Formula, Symmetry, Theory, Result
Ca2HgO2I2, C2/m, DFT (r2SCAN), median energy of the optical transitions 6.620 eV
NbW3Se7Te, P3m1, DFT (r2SCAN), density of states within about 0.4 eV of the Fermi level 0.250 states/eV per atom
Ga2CdMgBa, No. 22, DFT (r2SCAN), density 5.431 g/cm³; mean distance to the nearest neighbour 2.870 Å; lattice constant a 6.604 Å; lattice constant b 11.55 Å; lattice constant c 19.89 Å; mean distance from the Cd site to its 4 nearest neighbours 2.835 Å
Pd2NbZrSi4, No. 6, DFT (r2SCAN), volume 16.0 Å³/atom